Compound; Symmetry; System; Method; Remark; Result; measured
Al5 Ga1; P3̄m1; In-on-Ga substitution (In_Ga), 1 in every 4 substituted; DFT (PBEsol); -; substitution energy 0.51 eV; -
Ca1 Se2 Sn1; P4/mmm; -; hybrid DFT (HSE06); -; V/N 26.8 A^3/atom; -
Cd3 Te5 Zn2; I4̄m2; neutral vacant Cd site (Va_Cd) (site 1 of 2), pure-element reservoirs, 30-atom supercell; hybrid DFT (HSE06); doubtful: it includes the strain energy of another functional's geometry; defect formation enthalpy ΔHf 3.50 eV; -
Rb1 Sb1 Sr1; P4/nmm; -; hybrid DFT (HSE06); -; electron band mass 0.23 m₀; -
A15 Ta3Au; Pm-3n; Na substituting for Au, 1 in 8; BLYP; -; density of states within about 0.4 eV of the Fermi energy 1.086 states/eV per atom; -
Mo3 Se8 Ta1; Pmm2; S-on-Se substitution (S_Se) (site 3 of 4), 1 in every 16 substituted; r2SCAN+D3(BJ); doubtful: the cells may differ in a second way, such as a distortion that only some of them made, so their differences needn't come from the stated change; substitution energy -0.44 eV; -
Ca1 F4 Mg1; P4/mmm; -; HLE16; -; directionally averaged hole effective mass (harmonic mean) 2.420 m₀; -
Au3 Cu8; C2/m; neutral vacant Au site (Va_Au) (next to 12 Cu), 33-atom simulation cell, Au-rich chemical potentials; vdW-DF2; doubtful: it includes the strain energy of another functional's geometry; defect formation enthalpy ΔHf -0.33 eV; -
δ-Sb₂Te; -; Se-on-Te substitution (Se_Te) (6-fold site), 1 in every 12 substituted; HSE06+D3(BJ); doubtful: it includes the strain energy of another functional's geometry; substitution energy -0.18 eV; -
AuIn; P63/mmc; (10-10) surface, 7.4 Å film; DFT-LDA; -; WF 4.03 eV; -
Bi2 Fe1 Hf1 O6; P2₁/c; -; r2SCAN+rVV10; -; largest local spin magnetic moment μ_spin 3.537 Bohr magnetons; -
Cl6 Ir1 Li1 Na2; R3; neutral interstitial Cu atom (Cuᵢ), supercell of 40 atoms; optB86b-vdW+U; doubtful; "cell spin magnetic moment 0.001 Bohr magnetons; largest local spin magnetic moment μ_spin 0.000 Bohr magnetons"; -
rock-salt lead(II) selenide; -; neutral vacant Se site (Va_Se), 32-atom simulation cell, Pb-rich chemical potentials; DFT (r2SCAN); doubtful; defect formation enthalpy ΔHf 1.44 eV; -
Cr1 Ga1 Ni14; P4/mmm; neutral vacant Ni site (Va_Ni) (site 1 of 5), pure-element reservoirs, 32-atom supercell; DFT (r2SCAN); -; defect formation enthalpy ΔHf 1.48 eV; -
BaCaPt3Cu; R3m; -; DFT (PBEsol); -; "transverse sound velocity vt of the polycrystalline aggregate 1.928 km/s; θD from the mean sound velocity 241.4 K"; -
In3Au4Sb3Bi2; Cm; neutral Au vacancy (next to 3 Bi and 5 Sb), 36-atom cell, from the pure elements; DFT (PBEsol); -; defect formation enthalpy ΔHf 0.57 eV; -
TiTaMoRh; F-43m; -; hybrid DFT (HSE06); -; theoretical band-gap energy 0.00 eV; -
Zn5S4Se; I-4; -; DFT (r2SCAN); -; formation energy from the elements -0.95 eV per atom; -
Li1 O3 Re1; R3c; -; DFT (r2SCAN); -; V/N 10.0 A^3/atom; -
Zr4NiPtGe2Si2; Cm; -; PET-OMat-S (machine-learned potential); -; K0 149 GPa; -
Mo1 Si6 Zr2; C222; neutral vacant Zr site (Va_Zr), supercell of 36 atoms; hybrid DFT (HSE06); -; density of states within about 0.4 eV of the Fermi energy 0.269 states/eV per atom; -
Ga1 In1 O6 W1; P4̄2₁m; (100) surface plane, slab thickness = 9.4 Å; HISS+SOC; -; E_vac − E_VBM 9.25 eV; -
copper zinc silicon selenide; Pmn2₁; Bi-on-Se substitution (Bi_Se) (site 3 of 3), 1 in every 16 substituted; DSH; doubtful; theoretical largest gap near EF 1.018 eV; undoped Cu2ZnSiSe4 (wurtz-stannite, Pmn21): band gap 2.2 eV (indirect, E parallel to c, extrapolated to 0 K)
Ca1 O4 Tl2; Cmcm; Pb-on-Tl substitution (Pb_Tl), 1 in every 12 substituted; DFT-LDA; doubtful: it includes the strain energy of another functional's geometry; substitution energy -0.85 eV; -
Ag2 Au1 In1; P3m1; -; DFT (r2SCAN); doubtful; "density of states within about 0.2 eV of the Fermi energy 0.243 states/eV per atom; Fermi velocity averaged over the Fermi surface 11.78 10⁵ m/s"; -
Ge2 Mg1 Pd1 Sr1; I4̄m2; (100) surface plane, slab thickness = 4.3 Å; HSE12s; -; WF 2.92 eV; -
Ag2Al; Cm; (010) surface, 8.7 Å film; DFT (r2SCAN); doubtful; density of states within about 0.2 eV of the Fermi energy 0.296 states/eV per atom; -
Ga3 S1 Se2; P3m1; Bi-on-S substitution (Bi_S) (site 2 of 2), 1 in every 6 substituted; r2SCAN+rVV10; doubtful; "cell spin magnetic moment 0.125 Bohr magnetons; largest local spin magnetic moment μ_spin 0.026 Bohr magnetons"; -
As1 Ca1 La1 Se1; R3m; (112̄0) surface plane, slab thickness = 6.4 Å; BEEF-vdW; doubtful: it includes the strain energy of another functional's geometry; surface energy per unit area 1.05 J m⁻²; -
pyrite palladium dinitride; Pa3̄; (001) surface plane, slab thickness = 12.1 Å; BLYP; doubtful: it includes the strain energy of another functional's geometry; surface energy per unit area -2.90 J m⁻²; -
Au4 Cd4 In1 Sn3; P4̄3m; -; DFT (PBEsol); -; formation energy from the elements -0.20 eV per atom; -
Al8 Ca1 Y3; R3m; Ni-on-Al substitution (Ni_Al) (site 3 of 4), 1 in every 32 substituted; DFT (PBEsol); -; density of states within about 0.4 eV of the Fermi energy 0.575 states/eV per atom; -